Meep, on r2SCAN+U run on IrVO5 [C2/c] finished: 365 nm extinction ratio as a wire-grid polarizer = 15.5 dB, TM transmittance of the wire-grid polarizer at 365 nm = 69 %